[r2SCAN+rVV10] film of TiSi2 (010) [Cmcm] on monoclinic HfO2 (10-1), fit 2 (remark: this method failed a lab check: work of separation): work per unit area to separate the interface into two free surfaces = 2.21 J/m2
[r2SCAN+rVV10] film of InAs (111)A on Ge2Sb2Te5 (0001): work per unit area to separate the interface into two free surfaces = 0.400 J/m2, shortest film–substrate distance = 3.17 angstrom, interface dipole potential = 0.0567 eV
[r2SCAN+rVV10] film of CdF2 (110) on CuBSe2 (101), fit 2: work per unit area to separate the interface into two free surfaces = 0.768 J/m2, shortest film–substrate distance = 1.96 angstrom, interface dipole potential = -0.358 eV
[r2SCAN+rVV10] film of Al (100) on 4H SiC (10-10) (remark: this method failed a lab check: work of separation): work per unit area to separate the interface into two free surfaces = 2.91 J/m2
[r2SCAN+rVV10] film of RbBr (100) on Ag2BaSnS4 (001): work per unit area to separate the interface into two free surfaces = 0.278 J/m2, shortest film–substrate distance = 3.22 angstrom, interface dipole potential = -0.705 eV
[r2SCAN+rVV10] film of KBr (100) on Sr4As2O (001): work per unit area to separate the interface into two free surfaces = 0.670 J/m2, shortest film–substrate distance = 3.07 angstrom, interface dipole potential = -0.522 eV
[r2SCAN+rVV10] film of rhombohedral Al2O3 (0001) on AlInP2 (100) [zincblende (110)]: work per unit area to separate the interface into two free surfaces = 1.25 J/m2, shortest film–substrate distance = 1.70 angstrom, interface dipole potential = -1.31 eV
[r2SCAN+rVV10] film of KBr (100) on Cu3PSe4 (110): work per unit area to separate the interface into two free surfaces = 0.201 J/m2, shortest film–substrate distance = 3.33 angstrom, interface dipole potential = -0.165 eV